{"formula": "polar orthorhombic Hf0.5Zr0.5O2 whose cation sites are 6.25% Gd and 3.12% Ge, with 1.56% of the O sites vacant to compensate", "case": "stress-free, one quasi-random Zr15Hf14Gd2GeO63 cell, single domain, axis 1 the long one and 3 along the polarization as counted from fluorite", "xc": "DFT (LDA)", "remark": "not checked against measurements", "piezoelectric constant e31 [C/m²]": -0.91, "piezoelectric constant e32 [C/m²]": -1.23, "piezoelectric constant e15 [C/m²]": 0.02, "piezoelectric constant e24 [C/m²]": 0.68}
{"formula": "ZrO2 in the polar orthorhombic Pca2_1 structure with Mg replacing 3.12% of the cations and O vacancies on 1.56% (compensating) and 3.12% (uncompensated) of the O sites", "case": "stress-free, one quasi-random Zr31MgO61 cell, single domain, axis 1 the long one and 3 along the polarization as counted from fluorite", "xc": "DFT-HSE06", "remark": "not checked against measurements", "piezoelectric constant e31 [C/m²]": -0.83, "piezoelectric constant e32 [C/m²]": -1.15, "piezoelectric constant e15 [C/m²]": 0.00, "piezoelectric constant e24 [C/m²]": 0.91}